Computed values

1. Hf$_{4}$C$_{3}$N (space group I4/mmm), (100)-oriented surface: r2SCAN surface energy 1.77 J/m2